Simulation summary

crystal, symmetry, case, method, remark, result
fluorite CaF2, -, "fluorine divacancy, in its lowest form at each charge", HSE06, a doubtful electronic state; not checked against measurements, "V_rel (q = 0) 2.7 Å^3; min. slope of formation energy vs. (001) biaxial tensile strain across orientational variants of the defect, charge 0 -42 meV/%; max. slope of formation energy vs. (001) biaxial tensile strain across orientational variants of the defect, charge 0 -11 meV/%; strain derivative of the defect formation energy for uniaxial stress along [110] (tensile strain positive), charge state 0, minimum over defect orientations -19 meV/%; highest slope of formation energy vs. tensile strain among defect orientations, uniaxial stress along [110], charge 0 -3 meV/%"
orthorhombic N2OSi2, Cmc2_1, "scandium dopant on a silicon site, in its lowest form at each charge", HSE06, not checked against measurements, "relaxation volume in charge state +1 with the Fermi level at the valence band maximum 10.0 Å^3; relaxation volume for q = +1, E_F at the CBM 19.3 Å^3"